PET-MAD-S 1.6+D3(BJ) (machine-learned potential) run on 2H-GaS, +3.6% shear deformation between [1-100] and [0001] finished: lowest optical phonon at the zone centre (negative if imaginary) = 16.51 cm⁻¹
hybrid DFT (HSE06) run on tetragonal scheelite BiVO4 (I41/a, No. 88), -1.5% (110) biaxial strain finished: calculated smallest direct gap = 3.302 eV
PET-OMat-S (machine-learned potential) run on YSc2GaN4 (Cmmm), -0.8% biaxial strain in the (001) plane finished: energy relative to the unstrained cell = 1.782 meV/atom, mean in-plane stress, positive in tension = -2.980 GPa
LAK run on Al-Co-Ni compound Al4CoNi (P2/m, No. 10) finished: density of states within about 0.4 eV of the Fermi level = 0.260 states/eV per atom
DFT-PBEsol run on Ta-Au compound TaAu (P4/mmm, No. 123), (3,3) superlattice finished: resistivity from phonons at 300 K (in the basal plane) = 22.44 μΩ cm, resistivity from phonons at 300 K (along c) = 31.34 μΩ cm, electron-phonon coupling constant λ = 0.326, electrons' mean free path at 300 K = 7.001 nm
DFT (r2SCAN) run on cadmium zinc selenide CdZn2Se3 (P3m1, No. 156), under an applied pressure of 4.5 GPa finished: lowest optical phonon at the zone centre (negative if imaginary) = 30.42 cm⁻¹
MACE-MPA-0+D3(BJ) (machine-learned potential) run on InSbSe3 (Cmc21, No. 36) (remark: without LO-TO splitting) finished: top optical phonon = 211 cm⁻¹
DFT-PBEsol run on Au2TeS (Cmc21, No. 36) (remark: doubtful) finished: volume = 23.4 Å³ per atom